{"compound": "zinc-blende InSb", "space_group": "F-43m", "system": "(110) surface, 6.9 Å film", "method": "HSE06", "VBM depth below vacuum [eV]": 4.93, "expt.": "ionisation energy 4.77 eV (single crystal, (110) face, photoelectric threshold)"}